{"formula": "Hf3TaRu4", "sg": "P4/mmm, #123", "xc": "HSE06 hybrid DFT", "DOS near EF (about ±0.4 eV) [states/eV per atom]": 0.424}